Simulation summary

a single V atom adsorbed on Pt(100) was studied in transition-state theory on r2SCAN+rVV10 (remark: this method missed its lab check on barriers; functionals disagree on its spin), where its per-path rate constant for hopping in the lowest-barrier direction at 25 °C equals 3.7e-11 s⁻¹, its per-path rate constant for hopping in the lowest-barrier direction at 100 °C equals 1.7e-06 s⁻¹, its per-path rate constant for hopping in the lowest-barrier direction at 250 °C equals 0.35 s⁻¹ and its per-path rate constant for hopping in the lowest-barrier direction at 400 °C equals 310 s⁻¹.
a shorted metal-ferroelectric-metal structure of Pca2_1 Hf₀.₅Zr₀.₅O₂(001) with W(110) as top and bottom electrodes (film 8 cation planes thick, ordered alloying, bcc W at the film's in-plane lattice constant, sharp monodomain, cubic fluorite reference for P, Nb monolayer substituting the top electrode's film-side first plane, polarization pointing from the bottom interface toward the top) was studied in HSE06 band edges on the r2SCAN+rVV10 line-up (remark: this method missed its lab check), where its n-type Schottky barrier with polarisation pointing away from the interface equals 1.88 eV, its E_C − E_F at the interface that the polarisation points towards equals 1.62 eV, its p-type Schottky barrier with polarisation pointing away from the interface equals 3.90 eV and its depth of the valence-band maximum below the electrode Fermi level (P toward the interface) equals 4.16 eV.
Within DFT-r2SCAN, the vacancy–F complex (V_Ga–F_O) in beta-gallium sesquioxide (with the Ga site 4-coordinated by O (⟨d⟩ = 1.84 Å) and the O site 3-coordinated by Ga (⟨d⟩ = 1.91 Å), net spin moment 3 μ_B at q = +1, 2 μ_B at q = 0, q = +1 metastable) (remark: one charge would lose its carrier to a band; from an extrapolated curve; such barriers missed their lab check, and real ones can be far lower) is found to have a Marcus barrier for electron capture in charge state +1 of 2.47 eV.
Ru on Ti's site in amorphous Ti42Si8N50 (mean over sites) was studied in PBEsol on r2SCAN geometries (remark: not checked against measurements; a learned potential made the glass; some hops don't start from their lowest state; the electronic state varies in some hops; other atoms move most in some hops; some hops differ from the host atom's; sites were chosen for an easy hop of the host's atom), where its E_a(vacancy hop) − E_a(Ti self-hop), from barrier difference minus vacancy binding equals 0.16 eV.
interstitial O near the interface of SiO2 on Si(001) (0.4 Å into the Si from interface 1, bonded to 2 Si at charge +2, bonded to 2 Si at charge -2) was studied in DFT-HSE06 (remark: one site in one model; one charge is only metastable; includes a wider rearrangement of the stack; the defect moves or rebonds away from this site; its depth differs with its charge; this method missed its lab check; includes rebonding), where its vertical charge transition level above the Si VBM (charge +1 → 0) equals 1.14 eV, its reorganisation energy released in charge state 0 after vertical charge transition from +1 equals 3.72 eV and its ΔQ (+1/0) equals 16.2 amu^½ Å.
Within ωB97X-D3(BJ), the abstraction Al(C₂H₅)₃(g) + F(g) → Al(C₂H₄)(C₂H₅)₂(g) + HF(g) is found to have a R_C–H (reacting bond in reactant 1) of 1.10 Å, a Mayer's bond order for the reacting carbon-hydrogen bond in the first-listed reactant of 0.96, a Hirshfeld partial charge on the Al atom of the first reactant of 0.57 e and a net atomic charge on the first reactant's reaction-site C from Hirshfeld population analysis of -0.12 e.
polar Pca2₁ Hf₀.₂₅Zr₀.₇₅O₂ containing Al on 12.5% of cation sites together with compensating O-site vacancies on 3.12% of O sites (fully relaxed Zr₂₁Hf₇Al₄O₆₂ supercell, one special quasi-random structure) was studied in DFT (LDA) (remark: not checked against measurements; a more distorted form of the stress-free polar phase is lower), where its mean electronic dielectric constant equals 5.15.
the precursor complex in the gas-phase ligand metathesis of GaH₂F with BH₃ giving GaH₃ and BH₂F (S = 0) was studied in ωB97X-D3(BJ), where its S_rel (298 K, 1 bar, separated reactants as zero) equals -137.4 J/(mol K), its gallium–boron interatomic distance for the additional bond joining the reactants equals 2.16 Å, its Mayer bond order for the additional inter-reactant Ga-B bond equals 0.37, its hydrogen–boron interatomic distance for the additional bond joining the reactants equals 1.29 Å, its Mayer bond order for the additional inter-reactant H-B bond equals 0.51 and its total Hirshfeld charge of the reactant 1 fragment equals 0.17 e.
Within HSE06 on r2SCAN+rVV10 geometries, Hf-substituted Ruddlesden-Popper Sr₄Ti₃O₁₀ (2 Hf on Ti sites per 2 f.u.) (space group P21/c, lowest-energy configuration sampled, fully relaxed at zero pressure) (remark: not checked against measurements; the Ruddlesden-Popper cell can't hold tilts that may lower it; its symmetry isn't settled) is found to have a theoretical band gap of 3.5 eV.
Cu substituting for Al (Cu_Al) in rhombohedral perovskite lanthanum aluminium oxide (charge -2, atom: Al with 6 O at 1.80 to 1.93 Å, 3.9 Å from the defect) was studied in HSE06 ΔSCF on r2SCAN geometries (remark: such values missed their lab check, which had only other elements), where its ΔE_B(Al 2p) relative to the perfect crystal equals -0.51 eV.
BH₂ adsorbed on Ru(0001) precovered with hexafluoroacetylacetonate at 1.3 per nm² (1.59 nm² cell, hfac: hexafluoroacetylacetonate) was studied in RPBE//rev-vdW-DF2 (remark: the same calculation in rev-vdW-DF2 missed its lab check on clean surfaces), where its formation energy relative to BH₃(g) and H₂(g) equals -1.78 eV.
Within HSE06 on r2SCAN geometries, an O atom (bonded to 1 Ga and 2 Zn; to 2 Ga and 2 Zn without the defect; 3.06 Å from the defect) at an O vacancy (charge +2; the missing O was bonded to 1 In, 2 Ga and 1 Zn; nearest metals In at 2.4 Å, Ga at 2.5 Å, Zn at 2.7 Å, Ga at 2.8 Å and Zn at 3.2 Å) in amorphous In-Ga-Zn oxide (In:Ga:Zn = 1:4:1) (remark: such values missed their lab check; a learned potential made the glass; includes a lasting rearrangement of the glass) is found to have a ¹⁷O quadrupolar coupling constant C_Q of 3.70 MHz.